r2SCAN meta-GGA run on Ca1 Sb2 Te4 [R-3m, #166] finished: lowest antisite pair formation energy = -0.05 eV